Computed values

## CdZn2O3 in Cc, monoclinic
r2SCAN results
net magnetic moment μ: 0.00 μB/atom

## La3Lu3MoSb2 in P-62m, hexagonal, (0001)-oriented surface
r2SCAN results
E_surf: 1.05 J/m²

## 1T-NbTe2 in P-3m1, trigonal
r2SCAN+rVV10 results
enthalpy of formation: -0.51 eV per atom

## ZnO
HSE06 results
net magnetic moment μ: 0.00 μB/atom
measured: ZnO (P63mc): saturation moment per atom 0.0045 μB (298 K, defect-induced, 480 nm sputtered oxygen-tuned film; thicker films diamagnetic, SQUID magnetometry)

## TlScS2 in R-3m
r2SCAN+rVV10 results
modulus of rigidity: 34 GPa
Young's modulus: 86 GPa

## KTi6C4O4 in P2_1/m, monoclinic
r2SCAN results
mean atomic volume: 12.0 Å³/atom

## Sr3Pr4O9 in P-3m1, trigonal
r2SCAN results
mass per unit volume: 6.07 g/cm³
formation energy ΔEcp relative to the most competing phases: 19 meV/atom

## Ti4MoSi4 in P41212
r2SCAN results
mass per unit volume: 4.97 g/cm³
formation energy ΔEcp relative to the most competing phases: -26 meV/atom
atomization energy per atom: 5.58 eV per atom
DOS at the Fermi level: 0.25 per eV per atom

## TiTe4 in P4/mcc, (111) surface
r2SCAN+rVV10 results
E_surf: 0.38 J/m²

## 2H-GeSi, (10-10)-oriented surface
r2SCAN+rVV10 results
ionisation energy: 4.71 eV

## Pb2LuTaO6 in R3, rhombohedral
r2SCAN+rVV10 results
calculated bandgap energy: 3.37 eV

## MnSc2O4 in Fd-3m, cubic, (100)-oriented surface
r2SCAN+U results
ionisation energy: 4.60 eV

## HfTa2Co2CuInSn2 in Imm2, orthorhombic, (001)-oriented surface, spin polarisation off
r2SCAN results
remark: may be polar
E_surf: 2.24 J/m²

## CrFe2 in P-3m1, trigonal, (21-31)-oriented surface
r2SCAN results
electron work function: 3.94 eV

## Y2Ta2O5N2 in I4_122, tetragonal
r2SCAN results
modulus of rigidity: 99 GPa
Young's modulus: 251 GPa

## Sr8Pd in Fm-3m, cubic
r2SCAN+rVV10 results
calculated bandgap energy: 0.00 eV